Computed values

Crystal & Symmetry & Functional & Calculated band gap with spin-orbit coupling [eV] \\
\hline
HfNbS4 & C2/m & r²SCAN+rVV10 & 0.00 \\
CeAm2P3 & Immm & r²SCAN+rVV10 & 0.00 \\
Zr3SbN & Cmcm & r2SCAN & 0.00 \\
Rb2CrU2S6 & C2/m & r²SCAN+rVV10 & 0.00 \\
Ca4ZrTi3Si4O20 & P-1 & HSE06 & 4.66 \\
W3MoTe2Se2S4 & P3m1 & r²SCAN+rVV10 & 0.00 \\
SnTeSe & Pnma & HSE06 & 0.00 \\
Sc4IrBi & P21/m & r2SCAN & 0.00 \\
Ra3PI2 & C2/m & r²SCAN+rVV10 & 0.00 \\
Rh3Ir2Zn & P4/mmm & r2SCAN & 0.00 \\
YTaRu2 & Fm-3m & r2SCAN & 0.00 \\
PaHCl & R-3m & r²SCAN+rVV10 & 0.00 \\
Au4GaAl & P4/mmm & r2SCAN & 0.00 \\
Pt6Al2B & Fm-3m & r2SCAN & 0.00 \\
CaIrSn3 & I4mm & r2SCAN & 0.00 \\
BaBiSb & P3m1 & HSE06 & 0.00 \\
La3Mg2Pt2AuIn & Amm2 & r2SCAN & 0.00 \\
Hf6Fe2N & P21/c & r2SCAN & 0.00 \\
K4PbPu3O12 & Im-3m & r2SCAN & 0.12 \\
NiCu4Sn & Pmmn & r2SCAN & 0.00 \\
Na4La3BiS8 & R-3m & HSE06 & 2.77 \\
YPdSb & P63mc & HSE06 & 0.00 \\
Yb2ScSbO6 & P21/c & r2SCAN & 0.00 \\
FePt12Cu3 & P4/mmm & r2SCAN & 0.00 \\